α-quartz SiO₂(0001) with initially 9.7 Q2 silanols (OH groups) per nm², after 5.6 HCl per nm² have adsorbed, removal of one surface atom as SiCl4(g), 1.44 nm² cell / HSE06//r2SCAN+rVV10 (remark: not checked against measurements; an upper bound) / lowest removal energy found among the sites, with any ligands supplied by the surface 2.75 eV
D022 Al3Hf(112) with 7.8 O atoms per nm², deposited at random and annealed, mean of 2 samples, 116 Å² surface cell / r2SCAN + Boltzmann transport (remark: this method missed its lab check on pure metals) / diffuse scattering fraction 1 - p (0 for specular scattering) 0.926 / resistivity increase due to surface scattering times film thickness, per surface, for thick films, averaged over the direction of current flow 24.56 μΩ cm nm / (ρ − ρ_bulk)·d per surface of a thick film, current parallel to [111̄] 29.63 μΩ cm nm / (ρ − ρ_bulk)·d per surface of a thick film, current parallel to [11̄0] 19.48 μΩ cm nm
a parallel bilayer of GaS in AbbA BccB stacking, sites lettered from the bottom, anions in capitals, in an applied vertical field D/ε0, positive upward, atoms held fixed, steps are vacuum above minus below, without the applied field's own drop / rev-vdW-DF2 (remark: not checked against measurements) / potential step ΔV under a vertical field of 2 V/nm 2536.5 mV
AlN (space group P63mc), ordered alloy with Sc on 1 of 8 Al sites, wurtzite structure, neutral Al7ScN8 cell of symmetry P3m1, in tension along [0001], other stresses relaxed / r2SCAN meta-GGA / elastic strain energy per atom under a tensile strain of 1% 0.9 meV atom⁻¹ / elastic strain energy per atom under a tensile strain of 2.5% 5.8 meV atom⁻¹ / elastic strain energy per atom under a tensile strain of 5% 23.9 meV atom⁻¹ / elastic strain energy per atom under a tensile strain of 7.5% 54.2 meV atom⁻¹ / elastic strain energy per atom under a tensile strain of 10% 95.9 meV atom⁻¹ / elastic strain energy per atom under a tensile strain of 12.5% 147.3 meV atom⁻¹
a 6-layer stack of MoSe2 in AbA BcB AbA BcB AbA BcB stacking, sites lettered from the bottom, anions in capitals / r2SCAN+rVV10 (remark: not checked against measurements) / vacuum-aligned VBM at Γ (upper-side vacuum) -5.238 eV / layer 1 character of the valence-band maximum (bottom layer = 1) 3 % / layer 2 character of the valence-band maximum (bottom layer = 1) 18 % / layer 3 character of the valence-band maximum (bottom layer = 1) 29 % / layer 4 character of the valence-band maximum (bottom layer = 1) 31 % / layer 5 character of the valence-band maximum (bottom layer = 1) 16 %
the gas-phase addition WOF4 + CH3OH → W(CH3O)(OH)F4 / CCSD(T)//ωB97X-D3(BJ) (ωB97X-V for some structures) (remark: not checked against measurements; its basis overbinds saddles with such heavy atoms, so the barrier is probably too low) / enthalpy barrier at 298 K with respect to the free reactants on the singlet potential energy surface 54.1 kJ mol⁻¹
sublimation of ZrF₄, framework structure, space group P42/m, 8 formula units per primitive cell / r2SCAN-D4//rev-vdW-DF2 (remark: the same calculation in rev-vdW-DF2 missed its lab check on differences between like compounds) / sublimation energy excluding zero-point and thermal contributions 238.9 kJ mol⁻¹ / ΔH_sub(298 K) 234.5 kJ mol⁻¹ / D4 term of the sublimation energy excluding zero-point and thermal effects 18.0 kJ mol⁻¹
ZnInGaO4 (space group R3m), Li on Ga's site, ordered model, charge -2, no free-carrier scattering, averaged over directions / PBEsol (partly with r2SCAN force constants) + T-matrix and Boltzmann transport (remark: the same calculation in r2SCAN missed its lab check on dopants that give free carriers; the defect's scattering is probably a little low; the real, disordered material conducts heat much less well) / defect density required to reduce the lattice thermal conductivity by 10% at room temperature 6.2e+19 cm^-3
In-Ga-O in the amorphous phase (In:Ga at. ratio 2:1), In atom (bonded to 6 O; 3.90 Å from the defect) at interstitial H (charge -1; as a hydroxyl; nearest metals Ga at 2.4 Å, In at 2.4 Å, Ga at 2.4 Å, In at 2.7 Å and Ga at 2.7 Å) / r2SCAN meta-GGA (remark: such values missed their lab check, which had only other elements; a learned potential made the glass; the structure isn't a minimum in HSE06; metals trap two of the electrons, and in HSE06 such forms are almost never as stable as charge +1) / ¹¹⁵In quadrupolar coupling constant C_Q -290 MHz / η (EFG) 0.36
dissociation of adsorbed SiF₂I into SiFI* and F* on Si-terminated t-MoSi₂(112) (tetragonal) / harmonic transition-state theory on optB88-vdW//rev-vdW-DF2 (remark: the same calculation in rev-vdW-DF2 missed its lab check on barriers; only an estimate, as no saddle converged) / 200 °C forward rate constant, log10(k/s⁻¹) 8.2 / 300 °C forward rate constant, log10(k/s⁻¹) 9.0 / 400 °C forward rate constant, log10(k/s⁻¹) 9.5 / log10 of the reverse rate constant in s⁻¹ at 300 °C, per site at unit coverages 8.0
enolic acetylacetone molecule adsorbed on a clean MgO(100) slab, coverage 0.71 per nm², reacted: split into C5H7O2 (on Mg) and H (on O), 1 O-H bond opened / HSE06-D3//r2SCAN+rVV10 (remark: other products may be lower) / energy change on reactive adsorption of the gas-phase molecule (negative if exothermic) -1.59 eV
aqueous-phase reaction SiH₂(SiH₃)-SiH₃ + HF in the presence of HCl (Si–Si cleavage, Si cluster model), 3 further explicit waters, etchant at 1 mol/L, its parts already together, direct path with no adduct / ωB97M-V/C-PCM//B3LYP-D4 (remark: this method missed its lab check) / Δ‡G at 25 °C (greatest increase from the reactants or any preceding local minimum) 145.7 kJ mol⁻¹ / log₁₀(k_TST/s⁻¹) per bond (25 °C, [preassociated etchant] = 1 M) -12.7
Pd-alloyed Cu(111), with a top-layer Pd fraction of 0.25 / r2SCAN+rVV10 (remark: the added element's arrangement is assumed) / work function φ 4.99 eV
H absorbed interstitially below the stepped Mo(321) surface, the most weakly bound atom of an adsorbed layer of 14.4 H atoms/nm² (8 per cell), with the others left on the surface, most stable site 2.15 to 4.3 Å deep / rev-vdW-DF2 / H local vibrational mode (LVM) frequency, lowest of three, host frozen 1011 cm⁻¹ / second lowest of the three H normal-mode frequencies in a rigid host 1437 cm⁻¹ / ν_max(H) (highest of 3 modes, fixed host) 1505 cm⁻¹
I⁻ production by DEA to gas-phase CBrI₃ with CBrI₂ as the neutral fragment / PBE0-D3(BJ)//ωB97X-D3(BJ) (remark: not checked against measurements) / thermodynamic threshold (T = 0 K) -1.45 eV
amorphous InGaZnO_x (In/Ga/Zn molar ratio 1/3/6), Zn atom (bonded to 4 O; to 5 O without the defect; 3.78 Å from the defect) at an O vacancy holding one H (charge -1; as H on metal; the missing O was bonded to 2 Ga and 2 Zn; nearest metals Ga at 1.3 Å, Zn at 1.8 Å, Zn at 2.0 Å, Zn at 3.1 Å and Ga at 3.6 Å) / r2SCAN meta-GGA (remark: not checked against measurements; a learned potential made the glass; metals trap two of the electrons, and in HSE06 such forms are almost never as stable as charge +1; includes a lasting rearrangement of the glass; without the cell's charged background, about 0.2 eV higher per unit of positive charge; with the core hole its sign may differ) / initial-state Zn 1s core-level shift (CLS) from the mean Zn binding energy in the defect-free film -0.20 eV / initial-state contribution to the Zn 1s binding energy shift, referenced to the same atom with no defect present -0.10 eV
diamond cubic Si (space group Fd-3m), interstitial Zr, net spin 2 μB at charge +2 and 3 μB at charge +1 / HSE06 hybrid DFT (remark: the spin is unsure) / mass-weighted displacement ΔQ between charge states +2 and +1 0.92 amu^½ Å / maximum atomic displacement between charge states +2 and +1 0.06 Å
gaseous HfCl3(OSiH3), name: trichloro(siloxo)hafnium / CCSD(T)//ωB97X-D3(BJ) (remark: not checked against measurements) / vertical ionisation energy (VIE) 11.77 eV / adiabatic ionization energy 10.99 eV / adiabatic electron affinity E_ea 0.85 eV / VDE of the anion 2.24 eV
GaN (gallium nitride) (space group P6₃mc, #186), substitutional Ge on the N site at the (112̄0) prismatic stacking fault, with a shift of 1/2[1-101], charge -1 / HSE06 on r2SCAN geometries (remark: not checked against measurements) / segregation energy at the site closest to the fault plane (negative = bound) -0.628 eV
C-type yttrium oxide, Y vacancy (V_Y), charge +1, spin 1, on the Y site with 6 O at a mean 2.28 Å, about C1 symmetry, nucleus: O with 3 Y at 2.15 to 2.26 Å, 3.29 Å from the atom with the most spin / r2SCAN on HSE06 geometries (remark: the state is in doubt; in a test radical the isotropic part was over 25% off the all-electron value) / ¹⁷O isotropic hyperfine coupling constant -3.19 MHz / axial component of the ¹⁷O hyperfine tensor, (A∥ − A_iso)/2 -3.69 MHz
interstitial H atom close to the interface between Al₂O₃ and 4H-SiC(0001), 3.7 Å into the amorphous Al2O3 from interface 1, the Si face, (0001), of 4H-SiC against Al2O3, bonded to 1 O at charge +1, bonded to 2 Al at charge -1 / HSE06 hybrid DFT (remark: one site in one model; this method missed its lab check) / isotropic H-1 hyperfine coupling constant of the atom with the largest spin density, charge state 0 1349.9 MHz
Ru(0001) (clean surface), Hf atom (bonded to 4 Cl, and to 2 Ru of the surface) of intact adsorbed HfCl4, coverage 0.99 per nm² / RPBE ΔSCF on r2SCAN+rVV10 geometries (remark: its lab check passed, but had no case like this; its calibration, in a metal, may not carry over; less sure for a transition metal in a compound) / Hf 4f7/2 binding energy (referenced to the Fermi level, calibrated to one measured line) 15.44 eV
the gas-phase reaction MoCl5 + Si(OSiH3)3 → MoCl4 + SiCl(OSiH3)3, second reactant: a molecular model of an E′ centre, which is a threefold Si with an unpaired electron; surface modeled: silica / PBE0-D3(BJ)//ωB97X-D3(BJ) (remark: not checked against measurements) / reaction enthalpy ΔH_r (298 K) -311.4 kJ mol⁻¹
an extra La atom in amorphous WN, relaxed from the largest voids, mean over sites / RPBE on r2SCAN geometries (remark: the same calculation in r2SCAN missed its lab check; a learned potential made the glass; a lower path may be missing; other atoms move most in some hops; some hops end in hardly any well; single hops understate the barrier to diffusion) / lowest single-hop migration barrier 2.67 eV / formation energy of the saddle-point configuration of the lowest-barrier hop, with μ_La = E(bulk La) 1.44 eV